First-principles data

Ti4PtS5Se5 (P3m1) | rVV10 | energy of formation: -1.1 eV/atom
Ag3Cd2BiO6 (C2/m) | mBEEF | energy of formation: -0.8 eV/atom
PdGe (P4/nmm) | RPA@r²SCAN (remark: doubtful: it includes the strain energy of another functional's geometry) | energy of formation: -0.4 eV/atom
NaGaH2 (Cmcm) | LAK (remark: doubtful: it includes the strain energy of another functional's geometry) | energy of formation: -0.2 eV/atom
Hf2TaWS4Se4 (C2/m) | HSE06+D3(BJ) | energy of formation: -1.2 eV/atom
Rb4K2Au4BrCl (Imm2) | DFT (PBEsol) | energy of formation: -0.7 eV/atom
NiSnTe2 (R-3m) | DFT (r2SCAN) | energy of formation: -0.1 eV/atom
PtNiGeSi (Pmn21) | MACE-MPA-0 (machine-learned potential) | energy of formation: -0.5 eV/atom
Ta3WCo2 (Fmm2) | hybrid DFT (HSE06) | energy of formation: 0.0 eV/atom
BiSbSSe2 (P3m1) | rVV10 | energy of formation: -0.4 eV/atom
AuAlSe2 (R-3m) | DFT (LDA) (remark: doubtful: it includes the strain energy of another functional's geometry) | energy of formation: -0.4 eV/atom
BeCu2GeTe4 (I-4) | OFR2 | energy of formation: -0.2 eV/atom
Hg3ZnS3Se (P3m1) | DFT (PBEsol) | energy of formation: -0.3 eV/atom
SnS2 (Pbcn) | hybrid DFT (HSE06) | energy of formation: -0.2 eV/atom; vs measured: SnS2 (P-3m1): formation enthalpy -154 kJ/mol (298 K)
LuFCl2 (C2/c) | hybrid DFT (HSE06) | energy of formation: -3.0 eV/atom
cubic Cs2AgBiBr6 | hybrid DFT (HSE06) | energy of formation: -1.3 eV/atom
La2C2N4ClF (Pm) | r²SCAN+SOC | energy of formation: -1.7 eV/atom
Ca8Zn3Ag (P422) | hybrid DFT (HSE06) | energy of formation: -0.2 eV/atom
TiTaNbAl (F-43m) | PET-OMAD-S (machine-learned potential) | energy of formation: -0.1 eV/atom
CsRbLi2BrCl3 (Cm) | MS1 | energy of formation: -2.0 eV/atom
BaSnTe2 (R-3m) | DFT (LDA) | energy of formation: -1.0 eV/atom
BaSnPbO3 (Cc) | BEEF-vdW | energy of formation: -1.8 eV/atom
Al3In2As5 (Imm2) | TM | energy of formation: -0.3 eV/atom
LaScAuSi2 (I-4m2) | DFT (r2SCAN) | energy of formation: -0.8 eV/atom
LaIrP (I41md) | r²SCAN+SOC | energy of formation: -1.3 eV/atom
TiRu5Si4 (P4/mmm) | RPA@r²SCAN | energy of formation: -0.6 eV/atom
Ti2B (R3m) | DFT (LDA) (remark: doubtful: it includes the strain energy of another functional's geometry) | energy of formation: -0.5 eV/atom
LaNiZn4 (P-6m2) | MACE-MPA-0 (machine-learned potential) | energy of formation: -0.3 eV/atom
Co3Cu (P4/mmm) | DFT (r2SCAN) | energy of formation: 0.1 eV/atom
MgCdZn2O4 (P-42m) | mBEEF | energy of formation: -1.8 eV/atom
Y6InGa2P3 (C2/m) | DFT (PBEsol) | energy of formation: -1.1 eV/atom
Ba4HfGe3O12 (P4/mmm) | DFT (LDA) (remark: doubtful: it includes the strain energy of another functional's geometry) | energy of formation: -2.9 eV/atom